Calculated properties

| Crystal | Space group | System | Method | Remark | Emission width at 0 K (hole capture at charge -2) [eV] |
|---|---|---|---|---|---|
| α-Al₂O₃ | #167 | complex of Al-site Mg and interstitial H, spin state with total moment 1 μB for defect charge -1 and 0 μB for defect charge -2, metastable form of the defect at charge -1 | DFT-r2SCAN | one charge is never the lowest (negative U); the pair isn't bound at some charges; such values missed their lab check | 0.84 |